Calculated properties

HSE12 run on Co2CuNi2Ru2 (Pm, #6) finished: magnetic moment = 1.30 Bohr magnetons per atom
mBEEF run on Fe2Si (P-62m, #189), at 1.5 GPa (remark: doubtful: it relaxed to a cell whose proportions differ from the given one's by over 8%) finished: magnetic moment = 1.40 Bohr magnetons per atom
PBEsol run on C15 Fe2Hf finished: magnetic moment = 1.02 Bohr magnetons per atom; vs measured: saturation moment per atom = 0.973 μB (MgCu2 type)
HSE06 run on C2Cr2N3Ti3 (I4mm, #107) finished: magnetic moment = 0.53 Bohr magnetons per atom
r2SCAN run on Ag2Co2CuIr (C2/m, #12) finished: magnetic moment = 0.81 Bohr magnetons per atom
r2SCAN run on CoNi2Pt2Rh (Cm, #8) finished: magnetic moment = 0.94 Bohr magnetons per atom
PBEsol run on Co3Mo3Ru2 (Pmm2, #25) finished: magnetic moment = 0.34 Bohr magnetons per atom
AM05 run on AlBi2O6Ru (R-3m, #166) finished: magnetic moment = 0.10 Bohr magnetons per atom
r2SCAN run on WNb2Co (R-3m) finished: magnetic moment = 0.35 Bohr magnetons per atom
r2SCAN run on Fe2MnNi2Pt (Pmmm, #47) finished: magnetic moment = 1.87 Bohr magnetons per atom
HISS run on Ca2Co3Cd (R-3m), spins parallel finished: magnetic moment = 0.83 Bohr magnetons per atom
LDA run on C4CuN6 (P42/mnm, #136) finished: magnetic moment = 0.09 Bohr magnetons per atom
r2SCAN run on FeMn (Cmmm, #65), +1.2% isotropic strain within the (010) plane (remark: doubtful: it relaxed to a cell whose proportions differ from the given one's by over 8%) finished: magnetic moment = 3.23 Bohr magnetons per atom
PBEsol run on Br4Cs2Mn (I4/mmm, #139), fixed Cs2MnCl4 cell finished: magnetic moment = 0.71 Bohr magnetons per atom
PBEsol run on B2 MnNi (Pm-3m, #221), uniaxial strain ε = -2% along [001] finished: magnetic moment = 2.14 Bohr magnetons per atom
HSE06+D3(BJ) run on STeV (P2/m, #10), ↑↓↑↓ spin stacking of (010) planes finished: magnetic moment = 0.09 Bohr magnetons per atom
SCAN+rVV10 run on NiPt2Ru5 (R-3m, #166) finished: magnetic moment = 0.49 Bohr magnetons per atom
WC run on FeGaPt2 (I4/mmm, #139) finished: magnetic moment = 0.83 Bohr magnetons per atom
LDA run on LiCu2F4 (Fd-3m), on the lattice of LiAg2F4 finished: magnetic moment = 0.14 Bohr magnetons per atom
SOGGA run on CdFeIr2 (Fm-3m, #225) finished: magnetic moment = 1.06 Bohr magnetons per atom
AM05+SOC run on Hg3MnSe4 (P-43m, #215), -0.5% isotropic strain within the (111) plane finished: magnetic moment = 0.62 Bohr magnetons per atom
r2SCAN run on Co3NiPd4 (Pmm2, #25), uniaxial strain ε = -0.5% along [010] finished: magnetic moment = 1.03 Bohr magnetons per atom
r2SCAN run on FePdTa3 (Cmme, #67) finished: magnetic moment = 0.37 Bohr magnetons per atom
N12 run on Fe6Ge6Mn (P6/mmm, #191), uniaxial strain ε = +2% along [11-20] finished: magnetic moment = 1.07 Bohr magnetons per atom
HSE06 run on ScMnCl5 (C2/c), spins up-down-up-down finished: magnetic moment = 0.00 Bohr magnetons per atom
r2SCAN run on Cl4FePd (I-4, #82), parallel spin configuration finished: magnetic moment = 0.67 Bohr magnetons per atom
PBEsol run on L12 Co3Ti, uniaxial strain ε = -0.75% along [111] (remark: doubtful) finished: magnetic moment = 0.13 Bohr magnetons per atom
PBEsol run on CoMn2Si (F-43m, #216), fixed Mn2CoZn cell (remark: doubtful) finished: magnetic moment = 0.75 Bohr magnetons per atom
PBEsol+SOC run on USb2 (P4/nmm) (remark: not the ground state) finished: magnetic moment = 0.45 Bohr magnetons per atom
LDA run on VMoS2Te2 (R3m), on the lattice of WMoS2Te2 finished: magnetic moment = 0.12 Bohr magnetons per atom
N12 run on L12 Pd3V, parallel spin configuration finished: magnetic moment = 0.32 Bohr magnetons per atom
r2SCAN run on NpPd2Si2 (I4/mmm) finished: magnetic moment = 0.00 Bohr magnetons per atom